crystal & space group & system & functional & remark & saturation current density J$_{sat}$ [A/cm²] \\
\hline
tetragonal titanium nitride fluoride & #129 & wavelength: 850, thickness: 1500, diameter: 30, bias: 3, gap: HSE06, bands: hse06 & a photodiode's simulation (drift-diffusion, with HSE06's gap and carriers and r2SCAN+rVV10's spectrum) & for evenly absorbed light, since the calculation absorbs none & 2874.9 \\